SOGGA11 run on Nb6FeSn2 (space group P31m) finished: density of states within about 0.4 eV of the Fermi energy = 0.801 states/eV per atom
DFT (PBEsol) run on trititanium aluminide (space group Pmmn) finished: density of states within about 0.2 eV of the Fermi energy = 0.936 states/eV per atom
r2SCAN+rVV10 run on C2GaNiV4 (space group P-6m2), Ga-site Sn (Sn_Ga), on 1 of 4 sublattice sites finished: density of states within about 0.4 eV of the Fermi energy = 0.611 states/eV per atom
r2SCAN+D4 run on ClCs2ORb (space group Cmcm), O-site N (N_O), on 1 of 6 sublattice sites finished: total magnetization of the cell = 1 Bohr magnetons, largest local magnetic moment (spin contribution) = 0.939 Bohr magnetons
r2SCAN+D3(BJ) run on Bi2Sb4SeTe8 (space group Cm) finished: E_f = -0.2 eV per atom
r2SCAN+D3(BJ) run on K3SeTaTe3 (space group R3m), Te-site Bi (Bi_Te), on 1 of 12 sublattice sites finished: total magnetization of the cell = 1 Bohr magnetons, largest local magnetic moment (spin contribution) = 0.304 Bohr magnetons
HSE12s run on germanium disulfide (space group I-42d), Ge-site Cu (Cu_Ge), on 1 of 10 sublattice sites finished: calculated width of the largest electronic gap close to EF = 2.596 eV, calculated occupied-unoccupied gap = 0.000 eV, total magnetization of the cell = 1 Bohr magnetons, largest local magnetic moment (spin contribution) = 0.133 Bohr magnetons [experiment: undoped GeS2 (amorphous): optical gap = 3.15 eV]
HSE06 hybrid DFT run on OSn2Ti6 (space group Fm-3m) finished: calculated electronic band gap = 0.0 eV
r2SCAN meta-GGA run on (1 1 0) MoNb3W4 surface (space group P4mm), 4.5 Å thick film finished: density of states within about 0.2 eV of the Fermi energy = 1.204 states/eV per atom
r2SCAN meta-GGA run on Al3As4Ga (space group R3m), neutral Ga vacancy defect (Vac_Ga) (site 2 of 2), 48-atom supercell finished: average outward breathing displacement of the defect's nearest neighbours = -0.199 Å, greatest distance moved by any host atom = 0.228 Å
r2SCAN meta-GGA run on (11-20) Ba2BiCaO6 surface (space group R-3), 12.3 Å thick film finished: surface energy per unit area = 0.9 J/m^2
HSEsol run on (1 1 0) AgCoCu surface (space group C2/m), 10.1 Å thick film (remark: doubtful: the cells may be in different spin or electronic states, so their differences needn't come from the stated change) finished: largest local magnetic moment (spin contribution) = 2.097 Bohr magnetons